## monoclinic hafnia (P2₁/c), baddeleyite lattice, a < b < c, β = 100°, 1D strain perpendicular to the (001) planes, laterally clamped
r2SCAN meta-GGA results
Hf-O bond length (most elongated bond of this type) under a tensile strain of 0%: 2.239 Å
Hf-O bond length (most elongated bond of this type) under a tensile strain of 1.2%: 2.262 Å
Hf-O bond length (most elongated bond of this type) under a tensile strain of 3%: 2.302 Å
Hf-O bond length (most elongated bond of this type) under a tensile strain of 4.5%: 2.347 Å
Hf-O bond length (most elongated bond of this type) under a tensile strain of 6%: 2.398 Å
Hf-O bond length (most elongated bond of this type) under a tensile strain of 6.8%: 2.450 Å